DFT results

| crystal | space group | functional | result |
|---|---|---|---|
| Na2CuP | Cmcm | r2SCAN | E_form -0.5 eV per atom |
| Ga6ZnBa | P4/mmm, tetragonal | r2SCAN | superconducting gap parameter Δ 0.091 meV; λL 45 nm; ξ 1500 nm; Sommerfeld constant γ including the electron-phonon factor (1 + λ) 6.7 mJ/(K² mol of formula units); density of states at the Fermi level for both spins 0.24 per eV per atom; Drude plasma frequency 5.3 eV |